Simulation summary

According to r2SCAN, SnSi4Ge5 (space group I-4m2) has a calculated widest gap near the Fermi level of 0.440 eV and a calculated gap between filled and empty levels of 0.440 eV.